Calculated properties

Within r²SCAN, N at the Σ7 (321)[-111] STGB of bcc Mo (0.93 nm² per solute atom) (remark: this method missed its lab check) is found to have a segregation energy from an interstitial site in bulk Mo (negative if bound) (most stable site) of -1.74 eV.